Task: estimate the PBEsol result for CNZr2 (space group #166).
Answer: near-Fermi-level density of states (DOS, window half-width ≈ 0.2 eV) 0.254 states/eV per atom, average band velocity magnitude at E_F 8.246 10⁵ m/s, polarization-averaged intraband plasma energy 6.474 eV, Drude ħω_p (ab-plane component) 6.481 eV, Drude plasma energy ħω_p along the c axis 6.461 eV and bulk resistivity × MFP, directional mean 10.43 10⁻¹⁶ Ω m²

Q: What does PBE give for the Ti-Nb-Al compound TiNb2Al (space group #123)?
A: The near-Fermi-level density of states (DOS, window half-width ≈ 0.2 eV) is 1.075 states/eV per atom and the average band velocity magnitude at E_F is 2.553 10⁵ m/s.

Q: What does PBEsol give for γ-HZr (+2.25% shear, axes [001] and [100])?
A: The near-Fermi-level density of states (DOS, window half-width ≈ 0.2 eV) is 0.550 states/eV per atom, the average band velocity magnitude at E_F is 3.153 10⁵ m/s, the polarization-averaged intraband plasma energy is 4.087 eV, the bulk resistivity × MFP, directional mean is 12.48 10⁻¹⁶ Ω m², the E_strain is 0.806 meV atom⁻¹ and the shear stress component is 0.965 GPa.

Q: What does r2SCAN give for CSTi2 (space group #194) (-1% biaxial strain parallel to (0001))?
A: The near-Fermi-level density of states (DOS, window half-width ≈ 0.2 eV) is 0.241 states/eV per atom, the E_strain is 3.078 meV atom⁻¹ and the average of the two in-plane principal stresses (tension taken as positive) is -4.077 GPa.

Task: estimate the BLYP result for L12 Ag3Au (space group Pm-3m) (remark: doubtful).
Answer: near-Fermi-level density of states (DOS, window half-width ≈ 0.2 eV) 0.314 states/eV per atom and average band velocity magnitude at E_F 10.10 10⁵ m/s

Q: What does BLYP give for Hf2Ge (space group I4/mcm) (-1.2% biaxial strain in the (001) plane) (remark: doubtful: the k-mesh, or the interpolation on it, may be too coarse)?
A: The near-Fermi-level density of states (DOS, window half-width ≈ 0.2 eV) is 0.452 states/eV per atom.

Task: estimate the PBE result for LaPd2 (space group P6/mmm) (on the lattice of LaCu2).
Answer: near-Fermi-level density of states (DOS, window half-width ≈ 0.2 eV) 0.690 states/eV per atom and average band velocity magnitude at E_F 3.888 10⁵ m/s

Task: estimate the r2SCAN result for Lu (space group P63/mmc) (+2% uniaxial strain along [0001]).
Answer: near-Fermi-level density of states (DOS, window half-width ≈ 0.2 eV) 1.729 states/eV per atom, average band velocity magnitude at E_F 2.910 10⁵ m/s, polarization-averaged intraband plasma energy 4.000 eV, Drude ħω_p (ab-plane component) 3.263 eV, Drude plasma energy ħω_p along the c axis 5.168 eV and bulk resistivity × MFP, directional mean 10.06 10⁻¹⁶ Ω m²

Q: What does r2SCAN+SOC give for Pd2AuInSn (space group P3m1)?
A: The near-Fermi-level density of states (DOS, window half-width ≈ 0.2 eV) is 0.377 states/eV per atom.

Q: What does r2SCAN give for CsCl-type CdSc?
A: The near-Fermi-level density of states (DOS, window half-width ≈ 0.2 eV) is 0.841 states/eV per atom, the average band velocity magnitude at E_F is 4.108 10⁵ m/s, the G_VRH is 37.28 GPa, the polycrystalline Young's modulus (Hill) is 95.67 GPa, the c11 is 95.66 GPa and the c12 is 62.37 GPa.

Task: estimate the PBE result for RuCuAl2 (space group P4/mmm).
Answer: near-Fermi-level density of states (DOS, window half-width ≈ 0.2 eV) 0.305 states/eV per atom, average band velocity magnitude at E_F 6.531 10⁵ m/s, polarization-averaged intraband plasma energy 5.483 eV, Drude ħω_p (ab-plane component) 5.746 eV, Drude plasma energy ħω_p along the c axis 4.915 eV and bulk resistivity × MFP, directional mean 12.38 10⁻¹⁶ Ω m²

Task: estimate the LDA result for the K-Sn compound KSn (space group #63).
Answer: near-Fermi-level density of states (DOS, window half-width ≈ 0.2 eV) 0.464 states/eV per atom